Calculations on interstitial H near the interfaces of the HfO2/SiO2 stack on Si(001) (2.0 Å into the amorphous HfO2 from interface 3, the second interface of SiO2 with HfO2, bonded to 1 O at charge +1, bonded to 2 Hf at charge -1, Fermi level at the VBM of Si, against H2 molecules) with HISS (remark: one site in one model; not checked against measurements) yield a formation energy (charge +1) of -0.24 eV.

Calculations on the CCCHCHCO/Rh(100) adsorption system with RPBE//rev-vdW-DF2 (remark: the same calculation in rev-vdW-DF2 missed its lab check) yield a formation energy (against CH4(g), H2O(g) and H2(g)) of 7.12 eV.

Calculations on AlH2(N(CH3)3) adsorbed on Al-terminated Ni2Al3(10-11) with RPBE//rev-vdW-DF2 (remark: the same calculation in rev-vdW-DF2 missed its lab check) yield a formation energy (against Al(s), CH4(g), NH3(g) and H2(g)) of 2.46 eV.

With HSE06 (relaxed in HSE06), we obtain for F interstitial defect in a low-density amorphous InGaZnO4 network (5.53 g cm⁻³) (site where it relaxes to a fluoride ion at charge -1, F bonded to Ga at 2.03 Å, Zn at 2.27 Å, In at 2.58 Å, EF at the conduction band bottom, against ½F2) (remark: a learned potential made the glass; not checked against measurements; one site in one model; includes a lasting rearrangement of the glass) a formation energy (charge -1) of -3.02 eV.